Calculated properties

* Mg6NZn2 [Fm-3m]: PET-OMat-S (machine-learned potential) enthalpy of formation -0.2 eV/atom
* Ge3S2Se4 [P3m1]: r2SCAN+rVV10 compression modulus 39 GPa
* Au5Pb [R32]: GGA-PBEsol DOS near E_F (about ±0.2 eV) 0.283 states/eV per atom
* Cd5SSe5Zn [R3], -0.5% biaxial strain in the (0001) plane: PET-OMAD-S (machine-learned potential) (remark: without LO-TO splitting) maximum zone-center phonon frequency (no LO-TO splitting) 274 cm⁻¹
* MoSi2C3 [Imm2]: PBEsol+DMFT max. long-lived d moment (PM state) 0.346 μB, largest instantaneous d-electron local moment 1.796 μB, effective mass enhancement 1.241
* CaGeRh2Tl [I4mm], at 5 GPa: SevenNet-0 (machine-learned potential) (remark: without LO-TO splitting) maximum zone-center phonon frequency (no LO-TO splitting) 271 cm⁻¹
* PdCl4 [I41md]: r²SCAN DOS near E_F (about ±0.2 eV) 0.674 states/eV per atom
* CdAs2 (cadmium diarsenide) [I4122], +1.6% uniaxial strain along [001], other dimensions held: GGA-PBEsol (remark: without LO-TO splitting) maximum zone-center phonon frequency (no LO-TO splitting) 249 cm⁻¹